Computed values

Compound & Case & Theory & Remark & Transition-state energy (relative to the separated reactants) [eV] & Activation barrier (from the adsorbed state) [eV] & Shift of the transition-state energy by the inhibitor (inhibited less uninhibited surface, each at its best site) [eV] \\
\hline
amorphous SiO2 with 4.1 OH/nm² & reaction O-H* + Mo(cht)(CO)3 → O-Mo(CO)3(cht·H)* (Mo(cht)(CO)3 = tricarbonyl(cycloheptatriene)molybdenum) at a full inhibitor layer of trimethoxy(propyl)silane (bound by Si(nPr)(OMe)3 + H* → SiC5H13O2* + CH4O; 2.8 per nm²), less one molecule per cell,, 1.45 nm² supercell & HSE06-D3(BJ)//r²SCAN+rVV10 & not checked against measurements; an unconfirmed saddle; one patch of a glass that a learned potential made; the slab has a lower form & 0.63 & 1.63 & 0.65 \\